Mo2O2Br3Cl5 (space group P1)
functional: TM
remark: doubtful: it includes the strain energy of another functional's geometry
ΔH_mix relative to MoOBr4 (I4) and MoOCl4 (I4): 2.943 meV atom⁻¹